At the ωB97M-V//ωB97X-D3(BJ) level, gaseous TaCl2(OH) (name: dichloro(hydroxo)tantalum) shows a Ta 5d AO contribution to the excess-electron MO (optimized anion) of 80 %, a Cl 3p AO contribution to the excess-electron MO (optimized anion) of 9 %, a Ta 6s AO contribution to the excess-electron MO (optimized anion) of 6 %, a fraction of the relaxed anion's excess-electron orbital outside the occupied free-atom shells of 5 % and an RMS orbital radius of the additional electron in the relaxed negative ion of 1.6 Å.
At the ωB97M-V//ωB97X-D3(BJ) level, gaseous TaF3 (name: tantalum trifluoride) shows a Ta 5d AO contribution to the excess-electron MO (optimized anion) of 80 %, a Ta 6s AO contribution to the excess-electron MO (optimized anion) of 9 %, a F 2p AO contribution to the excess-electron MO (optimized anion) of 7 %, a fraction of the relaxed anion's excess-electron orbital outside the occupied free-atom shells of 5 % and an RMS orbital radius of the additional electron in the relaxed negative ion of 1.4 Å.
According to ωB97M-V//ωB97X-D3(BJ), gaseous TaH2Cl2 (name: dichlorodihydridotantalum) has a Ta 5d AO contribution to the excess-electron MO (optimized anion) of 84 %, a Cl 3p AO contribution to the excess-electron MO (optimized anion) of 12 %, a fraction of the relaxed anion's excess-electron orbital outside the occupied free-atom shells of 4 % and an RMS orbital radius of the additional electron in the relaxed negative ion of 1.5 Å.
According to ωB97M-V//ωB97X-D3(BJ), gaseous Ta(NtBu)(NEtMe)2 (name: (tert-butylimido)bis(ethylmethylamido)tantalum) has a Ta 5d AO contribution to the excess-electron MO (optimized anion) of 60 %, a Ta 6s AO contribution to the excess-electron MO (optimized anion) of 33 % and an RMS orbital radius of the additional electron in the relaxed negative ion of 2.0 Å.